First-principles data

Ca₂Cu₂ZnO₂S₂ [I4/mmm], biaxial ε∥ = -3%, (100) plane by SevenNet-l3i5+D3(BJ) (machine-learned potential) -> elastic strain energy 15.38 meV per atom, average in-plane stress (tensile positive) -6.178 GPa
NbIr3 [Pm-3m] by PBEsol+DMFT -> largest screened d-shell local moment in the paramagnetic phase 0.026 μB, maximum equal-time d-shell moment 1.691 μB, quasi-particle mass in units of the bare band mass 1.011
Mn₂Co₃Al [P3̄m1] by DFT (r2SCAN) -> average DOS within approximately ±0.4 eV of the Fermi level 0.639 states/eV per atom, spin polarization around the Fermi energy 54.52 %, highest spin moment of any atom 2.858 μB
La₄Zn₄InSn₃ [Pm] by PET-OMat-S (machine-learned potential) (remark: without LO-TO splitting) -> ω_max(Γ) 170 cm^-1
TiNbBi [P4/nmm] by PET-OMat-S (machine-learned potential) -> elastic stiffness constant C44 64.54 GPa, νH 0.277, speed of sound (longitudinal, polycrystalline) 4.502 km s⁻¹, shear sound speed (polycrystalline) 2.502 km s⁻¹, Debye characteristic temperature from elastic data 305.1 K
CeLi2In [P4/mmm], P4/mmm order with 67% unlike pairs by DFT-PBEsol -> ρ 5.381 g/cm3, average distance from each atom to its closest neighbor 3.000 angstrom
Ba₄AsCl₅ [Immm] by DFT-PBEsol -> VRH shear modulus G 12.71 GPa, Hill Young's modulus EH 33.04 GPa, νH 0.300, speed of sound (longitudinal, polycrystalline) 3.422 km s⁻¹, shear sound speed (polycrystalline) 1.829 km s⁻¹
W₂CoPt₂Ni [P4mm] by MACE-MPA-0 (machine-learned potential) -> E_form -0.10 eV/atom
TiCoPtAl [F4̄3m], ε_[001] = -2.4%, uniaxial by DFT-PBEsol -> average DOS within approximately ±0.2 eV of the Fermi level 0.815 states/eV per atom, Fermi velocity averaged over the Fermi surface 2.289 10⁵ m/s, spin polarization around the Fermi energy -8.49 %, highest spin moment of any atom 1.146 μB, MAE (positive for easy axis) 0.049 meV per atom, magnetocrystalline anisotropy energy per unit volume (positive values favor an easy axis) 0.577 MJ/m³
Sc₃P₂Bi [P6₃/mmc] by TASK -> calculated band-gap energy 0.00 eV
FePt₃Ni₈ [P2/m], biaxial ε∥ = -1.5%, (100) plane by DFT-PBEsol -> mean atomic volume 11.6 Å³ per atom
CdSnZn2O4 [P2/m], on the lattice of MgSnZn2O4 by hybrid DFT (HSE06) -> calculated band-gap energy 0.92 eV
ScAgZn₂ [Fm3̄m] by SevenNet-l3i5 (machine-learned potential) -> VRH shear modulus G 16.38 GPa, Hill Young's modulus EH 46.12 GPa, elastic stiffness constant C11 94.02 GPa, elastic stiffness constant C12 78.34 GPa, elastic stiffness constant C44 26.69 GPa, νH 0.408
ordered AuCd₀.₅Zn₀.₅ [P4/mmm], Cmmm starting structure by DFT (r2SCAN) (remark: doubtful) -> Fermi velocity averaged over the Fermi surface 14.69 10⁵ m/s, total-energy difference E − E_P4/mmm 51.22 meV per atom
Ba₂Cu₂AsSbF₂ [P4mm] by DFT (r2SCAN) -> average DOS within approximately ±0.2 eV of the Fermi level 0.346 states/eV per atom
Ga₂B₃N₅ [Cm], +1.5% biaxial strain parallel to (010), zero out-of-plane strain by DFT-PBEsol -> calculated smallest direct gap 3.362 eV